Simulation summary

beta-Si3N4 in P63/m, C on N's site, 2c (on the threefold axis) N site, neutral, 1 unpaired electron by DFT-r2SCAN -> shortest C–Si distance around C (×3) 1.81 Å, force constant k of the C–Si stretch (3 nearest Si atoms) 17.0 eV/Å²